Computed values

MgLa2YN (P4/mmm), neutral La vacancy, 30-atom cell by TM -> density of states within about 0.4 eV of the Fermi energy 0.846 states/eV per atom
ErSeO3Cl (Pnma), (010) surface, 6.9 Å film by HSEsol -> net spin moment 0.5 μ_B/atom